DFT results

formula & space group & case & theory & remark & result \\
\hline
H adatom on the Mo(321) surface with an initial O areal density of 10.8 nm⁻² & - & 1.11 nm² cell & rev-vdW-DF2 & this method missed its lab check on clean surfaces & E$_{form}$ (ref. H$_{2}$(g)) -0.78 eV; E$_{ads}$ − E$_{ads}$(clean surface), positive if weaker -0.02 eV \\
interstitial-type H defect near the boundary of non-crystalline Al$_{2}$O$_{3}$ on non-crystalline InGa$_{3}$Zn$_{2}$O$_{8}$ & - & 1.5 Å into the amorphous InGa3Zn2O8 from interface 2, bonded to 1 O at charge +1, bonded to 1 Al + 1 Zn at charge -1, Fermi level at the VBM of amorphous InGa3Zn2O8, against H2 molecules & DFT (r2SCAN) & one site in one model; not checked against measurements & formation energy, charge state +1 -2.22 eV; formation energy, charge state -1 3.20 eV \\
cyclo[C(CHCH2)CHCHCHCH] adsorbed on Ir(111) & - & - & rev-vdW-DF2 & this method missed its lab check & ΔE$_{form}$ (ref. CH$_{4}$(g) and H$_{2}$(g)) 4.99 eV \\
SiF$_{3}$ adsorbed on the silicon-terminated (112) face of tetragonal MoSi$_{2}$ already covered with 14.5 fluorine atoms per square nanometer & - & 1.24 nm² cell & r2SCAN+rVV10//rev-vdW-DF2 & the same calculation in rev-vdW-DF2 missed its lab check on clean surfaces; the surface itself rearranges; the layer rearranges into a higher form than its reference, and a lower one may exist; an adsorbed state may be short-lived; the layer has a lower arrangement that the search missed; may include a further rebuilding of the surface & formation energy taking HF(g), SiH$_{4}$(g) and H$_{2}$(g) as reference states -3.76 eV; E$_{ads}$ − E$_{ads}$(clean surface), positive if weaker 1.18 eV \\
F interstitial in amorphous In-Zn-O (In:Zn = 1:3) & - & at a site where it rests at charge -1 as a fluoride ion, with F bonded to Zn at 2.03 Å, Zn at 2.07 Å, Fermi level at the conduction band minimum, against ½F2 & HSE06 (relaxed in HSE06) & a learned potential made the glass; not checked against measurements; one site in one model & formation energy of the defect in the -1 charge state -2.73 eV \\
CH$_{2}$CH$_{2}$OH adsorbed on the Ru(0001) surface with 1.9 preadsorbed EtCp ligands per nm² & - & 1.59 nm² cell & r2SCAN+rVV10//rev-vdW-DF2 & the same calculation in rev-vdW-DF2 missed its lab check on clean surfaces & formation energy taking CH$_{4}$(g), H$_{2}$O(g) and H$_{2}$(g) as reference states 1.43 eV \\
Rh(cod) adsorbed on Rh(111) precovered with 4.0 N per nm² & - & 1.01 nm² cell, cod: 1,5-cyclooctadiene & optB88-vdW//rev-vdW-DF2 & the same calculation in rev-vdW-DF2 missed its lab check on clean surfaces & formation energy (reference species: Rh(s), CH$_{4}$(g), H$_{2}$(g)) 6.32 eV; E$_{ads}$ − E$_{ads}$(clean surface), positive if weaker -0.30 eV \\
substitutional nitrogen impurity (N_O) in amorphous In-Ga-Zn-O of composition In:Ga:Zn = 2:1:3 & - & at an O site originally bonded to Zn at 1.88 Å, Zn at 1.92 Å, In at 2.04 Å, Fermi level at the conduction band minimum, against ½N2 and ½O2 & DFT (r2SCAN) & a learned potential made the glass; not checked against measurements, and a related check on crystals missed; one site in one model & formation energy of the defect in the -1 charge state 4.54 eV \\
Hf(HI)N adsorbate on the Hf/N-terminated HfN(100) facet & - & - & rev-vdW-DF2 & this method missed its lab check; the program warned about an electronic state; some starts fell apart, so it may be short-lived & formation energy relative to Hf(s), HI(g), NH$_{3}$(g) and H$_{2}$(g) -0.24 eV \\
water molecule taken up intact or as two OH groups by an amorphous oxide of indium, gallium and zinc in the atomic ratio 1:1:4 & - & at a site beside a void where it rests at charge 0 as two hydroxyls, with O bonded to Zn at 2.06 Å, Zn at 2.14 Å, In at 2.20 Å, and O bonded to Zn at 2.06 Å, In at 2.20 Å, Fermi level at the conduction band minimum, against water vapour & HISS & a learned potential made the glass; not checked against measurements, and a related check on crystals missed; without dispersion; one site in one model & formation energy of the defect in the 0 charge state -1.36 eV \\
interstitial H near the interface in model 2 of a-SiO$_{2}$ on a-InGaZnO$_{4}$ & - & 0.1 Å into the amorphous InGaZnO4 from interface 1, bonded to 1 O at charge +1, bonded to 1 In + 1 Zn at charge -1, Fermi level at the VBM of amorphous InGaZnO4, against H2 molecules & DFT (r2SCAN) & one site in one model; not checked against measurements & formation energy, charge state +1 -2.31 eV; formation energy, charge state -1 2.33 eV \\
near-interfacial V_O in an amorphous HfO$_{2}$/In$_{3}$GaZn$_{2}$O$_{8}$ bilayer, both layers amorphous & - & 6.4 Å into the amorphous In3GaZn2O8 from interface 1, at a site bonded to 1 Ga + 2 In + 1 Zn, Fermi level at the VBM of amorphous In3GaZn2O8, against O2 molecules & DFT (r2SCAN) & one site in one model; not checked against measurements & formation energy, charge state 0 3.64 eV \\
atomic H on Si-terminated IrSi(011) (axes b < a < c) & - & - & RPBE//rev-vdW-DF2 & the same calculation in rev-vdW-DF2 missed its lab check & E$_{form}$ (ref. H$_{2}$(g)) -0.23 eV \\
Al(acac) adsorbed on Co(0001) & - & acac: acetylacetonate & optB88-vdW//rev-vdW-DF2 & the same calculation in rev-vdW-DF2 missed its lab check & formation energy relative to Al(s), CH$_{4}$(g), H$_{2}$O(g) and H$_{2}$(g) 2.06 eV \\
C-for-Si substitution in the near-interface region of the SiO$_{2}$/4H-SiC(1$\bar{1}$00) stack & - & 1.1 Å into the 4H-SiC from interface 1, at a site bonded to 3 C + 1 O, Fermi level at the VBM of 4H-SiC, against graphite and Si & HISS & one site in one model; not checked against measurements & formation energy, charge state +1 4.94 eV; formation energy, charge state 0 5.11 eV; formation energy, charge state -1 9.16 eV; formation energy, charge state -2 13.02 eV \\
interstitial H near the Si$_{3}$N$_{4}$/Si(001) interface & - & 0.2 Å into the Si from interface 2, bonded to 1 N at charge +1, bonded to 1 Si at charge -1, Fermi level at the VBM of Si, against H2 molecules & HISS & one site in one model; its depth differs with its charge; not checked against measurements & formation energy, charge state +1 -1.72 eV \\
interstitial O$_{2}$ molecule in amorphous In-Ga-Zn oxide (In:Ga:Zn = 1:3:2) & - & at a site beside a void where it rests at charge 0 as a triplet O2 molecule, with O bonded to no metal, and O bonded to no metal, Fermi level at the conduction band minimum, against O2 gas & HISS & a learned potential made the glass; not checked against measurements, and a related check on crystals missed; without dispersion; one site in one model & formation energy of the defect in the 0 charge state 0.74 eV; formation energy of the defect in the -1 charge state -0.33 eV; formation energy of the defect in the -2 charge state -1.19 eV \\
SiCH3 adsorbed on Co/Si-terminated CoSi(100) & - & - & r2SCAN+rVV10//rev-vdW-DF2 & the same calculation in rev-vdW-DF2 missed its lab check; the slab's lower magnetic state isn't used & formation energy taking CH$_{4}$(g), SiH$_{4}$(g) and H$_{2}$(g) as reference states -0.42 eV \\
Cl_O defect in amorphous InGaZnO$_{4}$ with a low mass density of 5.24 g cm⁻³ & - & at an O site originally bonded to Zn at 2.02 Å, Zn at 2.04 Å, In at 2.22 Å, In at 2.23 Å, Fermi level at the conduction band minimum, against ½Cl2 and ½O2 & HISS & a learned potential made the glass; not checked against measurements; one site in one model & formation energy of the defect in the +1 charge state 1.59 eV; formation energy of the defect in the -1 charge state 2.47 eV \\
O_i near the SiO$_{2}$/Si$_{0.75}$Ge$_{0.25}$(110) interface, Si$_{0.75}$Ge$_{0.25}$ coherently strained to Si & - & 0.3 Å into the Si0.75Ge0.25 from interface 1, bonded to 2 Si at charge 0, Fermi level at the VBM of Si0.75Ge0.25, against O2 molecules & HISS & one site in one model; not checked against measurements & formation energy, charge state 0 -4.19 eV \\
O interstitial in amorphous In-Ga-O (In:Ga = 2:1) & - & at a site where it rests at charge 0 as a peroxide ion, with O bonded to In at 2.12 Å, In at 2.19 Å, and O bonded to In at 2.22 Å, In at 2.25 Å, In at 2.35 Å, Fermi level at the conduction band minimum, against ½O2 & DD-PBE0 & a learned potential made the glass; not checked against measurements, and a related check on crystals missed; a single hole may be bound too weakly; one site in one model & formation energy of the defect in the -1 charge state 0.47 eV \\
adsorbed cyclo[C(CH$_{3}$)(SiI$_{2}$)CHCHCHCH] on the Si-terminated PtSi(011) surface (axes b < a < c) & - & - & optB88-vdW//rev-vdW-DF2 & the same calculation in rev-vdW-DF2 missed its lab check & energy of formation from CH$_{4}$(g), SiH$_{4}$(g), HI(g) and H$_{2}$(g) 2.31 eV \\
substitutional fluorine impurity (F_O) in amorphous In-Ga-Zn-O of composition In:Ga:Zn = 3:1:2 & - & at an O site originally bonded to In at 2.09 Å, In at 2.10 Å, In at 2.15 Å, Fermi level at the conduction band minimum, against ½F2 and ½O2 & HSE06 (relaxed in HSE06) & a learned potential made the glass; not checked against measurements; one site in one model & formation energy of the defect in the +1 charge state -0.99 eV \\
TaC (tantalum carbide) & Fm$\bar{3}$m & Va$_{C}^{×}$ center, rich limits set by the pure elements or spontaneous vacancies, ignoring other compounds & PBEsol on r2SCAN geometries & not checked against measurements & formation energy in the Ta-rich limit 0.00 eV; formation energy in the C-rich limit 0.43 eV \\